DFT (PBE) predicts that tetragonal NbAsO5 (space group P4/nmm) (uniaxial strain ε = +2% along [110]) has an average lateral strain of -0.788 %.